Computed values

Q: What does HSE06+D3(BJ) give for ZnS₂C₂O₆F₆ (R3̄)?
A: The formation energy per atom is -1.56 eV per atom.

Q: What does DFT-HSE06 give for B₂Al₄N₅As (P3m1)?
A: The formation energy per atom is -0.78 eV per atom.

Q: What does optB86b-vdW give for barium triselenide (P4̄2₁m)?
A: The formation energy per atom is -1.13 eV per atom.

Q: What does DFT-r2SCAN give for TiMnNiAl (F-43m)?
A: The formation energy per atom is -0.40 eV per atom.

Task: estimate the LAK result for FeGaLa₂O₆ (R3̄) (remark: not the ground state; doubtful: it includes the strain energy of another functional's geometry).
Answer: formation energy per atom -2.97 eV per atom

Q: What does DFT-HSE06 give for VTi₂C₃ (P3̄m1)?
A: The formation energy per atom is -0.89 eV per atom.

Task: estimate the DFT-PBEsol result for Nb₅TaZr₂S₁₂ (P1).
Answer: formation energy per atom -1.19 eV per atom

Task: estimate the DFT (LDA) result for Zr₂TaGe₆ (C222) (remark: doubtful: it includes the strain energy of another functional's geometry).
Answer: formation energy per atom -0.53 eV per atom